Simulation summary

Compound & Space group & System & Theory & Remark & Hf-177 isotropic HFCC [MHz] & Dipolar ¹⁷⁷Hf hyperfine coupling constant T (A∥ = a$_{iso}$ + 2T) [MHz] \\
\hline
monoclinic hafnium oxide & #14 & substitutional Si on the Hf site complexed with substitutional In on the Hf site, charge 0, spin 1/2, about C1 symmetry, nucleus: Hf with 7 O at 2.03 to 2.25 Å, 2.22 Å from the atom with the most spin & PBEsol on HSE06 geometries & a lower, rearranged state exists; the isotropic part lacks core polarization & -16.1 & 0.49 \\